First-principles data

Task: estimate the LDA result for C substituting for N (site 1 of 2) in β-Ge3N4 in P63/m (1 in 24).
Answer: total magnetic moment per cell 1 μ_B and maximum local spin moment 0.355 μ_B

Q: What does PBE give for a neutral Si vacancy in MnSiO4 in Cmmm (36-atom cell)?
A: The total magnetic moment per cell is 0.000 μ_B and the maximum local spin moment is 2.117 μ_B.

Q: What does PBE give for the point defect N_O (4-fold site) in M'-YTaO₄ in #13 (12.5% N doping)?
A: The total magnetic moment per cell is 1 μ_B and the maximum local spin moment is 0.491 μ_B.

Q: What does r2SCAN give for the point defect Cl_S (site 3 of 3) in ordered HfS₁.₅Se₀.₅ in #156 (sublattice concentration 1/12) (remark: doubtful: the moment doesn't fit the electron count, so bands are partly filled on this k-mesh)?
A: The total magnetic moment per cell is 0.548 μ_B and the maximum local spin moment is 0.067 μ_B.

Task: estimate the vdW-DF-cx result for the point defect C_N in Hf₂N₂S in #164 (25% C doping) (remark: doubtful: the moment doesn't fit the electron count, so bands are partly filled on this k-mesh).
Answer: total magnetic moment per cell 0.581 μ_B and maximum local spin moment 0.330 μ_B

Task: estimate the PBE result for the neutral point defect Hᵢ in O3-NaRhO₂ (supercell size: 28 atoms).
Answer: total magnetic moment per cell 1 μ_B and maximum local spin moment 0.560 μ_B

Task: estimate the PBE result for the point defect Al_Ge (site 1 of 3) in ordered Ge₁.₅Si₁.₅N₄ in #9 (sublattice concentration 1/6) (remark: doubtful).
Answer: total magnetic moment per cell 0.494 μ_B and maximum local spin moment 0.053 μ_B

Task: estimate the PBE result for the neutral point defect Va_Al (site 2 of 2) in ordered AlTa₀.₅Nb₀.₅O₄ in #30 (supercell size: 48 atoms).
Answer: total magnetic moment per cell 3 μ_B and maximum local spin moment 0.323 μ_B

Task: estimate the rSCAN result for the neutral point defect Va_Sc (site 2 of 2) in YSc₂AlN₄ in #10 (supercell size: 32 atoms) (remark: doubtful: the moment doesn't fit the electron count, so bands are partly filled on this k-mesh).
Answer: total magnetic moment per cell 1.423 μ_B and maximum local spin moment 0.196 μ_B

Task: estimate the PBE result for the neutral point defect Va_Al in ordered AlP₀.₅As₀.₅ in #115 (supercell size: 32 atoms) (remark: doubtful: the moment doesn't fit the electron count, so bands are partly filled on this k-mesh).
Answer: total magnetic moment per cell 1.667 μ_B and maximum local spin moment 0.135 μ_B

Task: estimate the PBEsol+U result for the point defect F_O in MnO in #166 (sublattice concentration 1/14) (remark: doubtful).
Answer: total magnetic moment per cell 0.002 μ_B and maximum local spin moment 4.609 μ_B

Q: What does PBE give for the point defect Ge_N (next to 3 Zr) in Zr₃Si₃N₈ in #146 (sublattice concentration 1/16)?
A: The total magnetic moment per cell is 0.989 μ_B and the maximum local spin moment is 0.116 μ_B.